First-principles data

Calculations on K5AuO2Te (space group P4/mmm) with MACE-MPA-0+D3(BJ) (machine-learned potential) yield a bulk modulus of 24 GPa.
Calculations on ZnCd3SSe2Te (space group Amm2) with PBEsol yield a bulk modulus of 51 GPa.
Calculations on Ta2GeSi3 (space group Cm) with PBEsol yield a bulk modulus of 185 GPa.
Calculations on ordered Ba0.5Ca0.5Si2 (space group C222_1) with HISS yield a bulk modulus of 66 GPa.
Calculations on delafossite AgAlO2 (space group R-3m) with PET-OMAD-S (machine-learned potential) yield a bulk modulus of 165 GPa.
Calculations on In2AlPTe3 (space group Cm) with PBEsol yield a bulk modulus of 38 GPa.
Calculations on Ag3In2I5 (space group C2/m) with PET-MAD-S 1.6 (machine-learned potential) yield a bulk modulus of 21 GPa.
Calculations on Mg6S2Te3Se (space group Cm) with PET-MAD-S 1.6 (machine-learned potential) yield a bulk modulus of 43 GPa.